Calculations on NaLiAl2O4 (space group R-3m) with r²SCAN+U ΔSCF yield a Stokes shift of the Eu²⁺ emission of 0.23 eV and an E_CBM − E(Eu²⁺ 5d) of 1.69 eV. Calculations on SnO:Na (N_Na = 10^19.7 cm⁻³, T_growth = 440 °C, anion share = 1) with VASP (PBEsol with hybrid band edges) yield a log10 of the hole concentration in cm⁻³ of 19.61, a log10(compensating charge concentration [cm^-3]) of 15.36 and a thermodynamic supersaturation of 0.316 eV. With r2SCAN meta-GGA, we obtain for CaNi4Zn2 (space group P42/mnm) a mass density of 6.93 g/cm^3, an energy above the convex hull of competing phases of 58 meV atom⁻¹, a cohesive energy of 3.53 eV/atom and a N(EF) of 0.53 per eV per atom. Calculations on BN: monolayer hexagonal BN with 1 C and 1 O added, and 3 B removed, structure 771daf with r2SCAN meta-GGA yield an energy change from the start of -1.32 eV. With r²SCAN+rVV10, we obtain for monoclinic arsenic(III) telluride a formation energy from the elements of -0.01 eV/atom. Measurements on it find a formation enthalpy of -0.0781 eV/atom (monoclinic, 298.15 K). Calculations on the cation-first Ge7Sn/GaAs interface with GaAs under +0.7% strain with VASP (LAK) (remark: positive if it keeps its carrier in the second material) yield a ΔEc of -0.213 eV. Calculations on a Σ7(21-30) titanium bicrystal with two Ni impurity atoms at the interface with VASP (PBEsol) yield a grain-boundary energy γGB of -0.285 J m⁻², a solute segregation energy of -0.914 eV per solute and an excess volume per GB area ΔV/A of 0.629 angstrom. Calculations on Tl2EuTe2 (space group P-3m1) (face: (0 0 1)) with a learned potential, on slabs that it relaxed and DFT didn't yield an average surface energy of the equilibrium crystal shape from slabs relaxed with a machine-learned potential rather than DFT of 0.26 J m⁻², an area fraction of the dominant facet family in the Wulff shape (MLIP-relaxed slabs, no DFT relaxation) of 44 %, a Wulff shape flatness (MLIP-relaxed slabs, no DFT relaxation) of 2.2, an equilibrium morphology elongation (slabs optimised with an ML potential, not with DFT) of 1, an equilibrium morphology sphericity (slabs optimised by ML potential, not by DFT) of 0.80 and a proportion of the equilibrium habit covered by {001} faces, based on MLP-relaxed slabs without DFT re-relaxation of 44 %. With r2SCAN meta-GGA, we obtain for the (100) Mg4Cu3Sb4 surface (space group P-43m) a surface formation energy of 0.74 J m⁻². Calculations on LiIrBi (space group P4/nmm) with r²SCAN+rVV10 yield a mass density of 11.95 g/cm^3, a cohesive energy of 4.15 eV/atom and a N(EF) of 0.50 per eV per atom. With DFT (PBE), we obtain for La9InN6 (space group Cmmm) a total magnetic moment per atom of 0.00 μB/atom. Calculations on SnSe:Na (N_Na = 10^16.3 cm⁻³, T_growth = 300 °C, anion share = 1) with VASP (PBEsol with hybrid band edges) (remark: in holes, at the solubility limit) yield a log₁₀(doping limit/cm⁻³) of 19.42.